{"compound": "NSeTi3", "space_group": "Cmcm", "system": "(110) face, slab thickness = 6.1 Å", "method": "r2SCAN meta-GGA", "nearest-neighbor distance averaged over all atoms [Å]": 2.112, "slab thickness d between the centres of the outermost atoms [Å]": 5.399, "shortest interatomic distance [Å]": 1.966}
{"compound": "Cl2K", "space_group": "C2/m", "system": "(010) face, slab thickness = 6.5 Å", "method": "HSE06 hybrid DFT", "nearest-neighbor distance averaged over all atoms [Å]": 2.689, "slab thickness d between the centres of the outermost atoms [Å]": 5.157, "shortest interatomic distance [Å]": 1.976}
{"compound": "Pd2Ta", "system": "(001)-oriented film, thickness ~12 Å, Ag replacing the outermost Pd atoms", "method": "DFT (PBEsol)", "nearest-neighbor distance averaged over all atoms [Å]": 2.751, "thickness excluding van der Waals radii [Å]": 11.55, "substituent–host NN distance in the slab [Å]": 2.866}
{"compound": "Ni2AgIn2", "space_group": "P-3m1", "system": "(0001) surface, 10.4 Å film", "method": "r2SCAN meta-GGA", "nearest-neighbor distance averaged over all atoms [Å]": 2.578, "slab thickness d between the centres of the outermost atoms [Å]": 8.982, "shortest interatomic distance [Å]": 2.535}
{"compound": "Al5Co2Ni2Pt", "system": "(101)-oriented film, film thickness ~8 Å, plane indexed on the ordered lattice, Fe replacing the outermost Al atoms", "method": "DFT (PBEsol)", "nearest-neighbor distance averaged over all atoms [Å]": 2.433, "thickness excluding van der Waals radii [Å]": 7.738, "substituent–host NN distance in the slab [Å]": 2.350}
{"compound": "As2BaHf", "space_group": "P63/mmc", "system": "(11-20) face, slab thickness = 10.0 Å", "method": "r2SCAN meta-GGA", "nearest-neighbor distance averaged over all atoms [Å]": 2.784, "slab thickness d between the centres of the outermost atoms [Å]": 8.904, "shortest interatomic distance [Å]": 2.569}
{"compound": "HfRhAl", "space_group": "Pnma", "system": "(001) surface, 11.2 Å film", "method": "r2SCAN meta-GGA", "nearest-neighbor distance averaged over all atoms [Å]": 2.527, "slab thickness d between the centres of the outermost atoms [Å]": 9.706, "shortest interatomic distance [Å]": 2.478}
{"compound": "LaIr2Al2", "space_group": "P4/nmm", "system": "(100) surface, 6.4 Å film", "method": "r2SCAN meta-GGA", "nearest-neighbor distance averaged over all atoms [Å]": 2.571, "slab thickness d between the centres of the outermost atoms [Å]": 4.816, "shortest interatomic distance [Å]": 2.398}
{"compound": "Ta5W4Cu", "space_group": "P4/mmm", "system": "(110) surface, 6.8 Å film", "method": "r2SCAN meta-GGA", "nearest-neighbor distance averaged over all atoms [Å]": 2.704, "slab thickness d between the centres of the outermost atoms [Å]": 4.539, "shortest interatomic distance [Å]": 2.644}
{"compound": "CaPtAs", "space_group": "Pmc21", "system": "(110) surface, 7.8 Å film", "method": "r2SCAN meta-GGA", "nearest-neighbor distance averaged over all atoms [Å]": 2.550, "slab thickness d between the centres of the outermost atoms [Å]": 6.428, "shortest interatomic distance [Å]": 2.347}
{"compound": "InSc3Zn2", "space_group": "P4/mmm", "system": "(101) face, slab thickness = 9.5 Å", "method": "r2SCAN meta-GGA", "nearest-neighbor distance averaged over all atoms [Å]": 2.856, "slab thickness d between the centres of the outermost atoms [Å]": 8.389, "shortest interatomic distance [Å]": 2.742}
{"compound": "AuBr4Cl2CuRb2", "space_group": "I4/mmm", "system": "(100) face, slab thickness = 3.7 Å", "method": "r2SCAN meta-GGA", "nearest-neighbor distance averaged over all atoms [Å]": 2.558, "slab thickness d between the centres of the outermost atoms [Å]": 3.479, "shortest interatomic distance [Å]": 2.081}
{"compound": "CFLaN2", "space_group": "P21/m", "system": "(110) face, slab thickness = 12.6 Å", "method": "HSE06 hybrid DFT", "nearest-neighbor distance averaged over all atoms [Å]": 1.683, "slab thickness d between the centres of the outermost atoms [Å]": 11.98, "shortest interatomic distance [Å]": 1.211}
{"compound": "Rh5Sn", "space_group": "C2/m", "system": "(010) face, slab thickness = 7.8 Å", "method": "r2SCAN meta-GGA", "nearest-neighbor distance averaged over all atoms [Å]": 2.655, "slab thickness d between the centres of the outermost atoms [Å]": 6.206, "shortest interatomic distance [Å]": 2.631}
{"compound": "AlMo2N4W", "space_group": "P3m1", "system": "(11-20) face, slab thickness = 4.4 Å", "method": "r2SCAN meta-GGA", "nearest-neighbor distance averaged over all atoms [Å]": 1.936, "slab thickness d between the centres of the outermost atoms [Å]": 3.536, "shortest interatomic distance [Å]": 1.818}
{"compound": "AgAlTe2 (silver aluminum telluride)", "system": "(010)-oriented film, roughly 9 Å in thickness, a {110} face of the cubic parent, outermost tellurium substituted with selenium", "method": "DFT (PBEsol)", "nearest-neighbor distance averaged over all atoms [Å]": 2.455, "thickness excluding van der Waals radii [Å]": 6.353, "substituent–host NN distance in the slab [Å]": 2.301}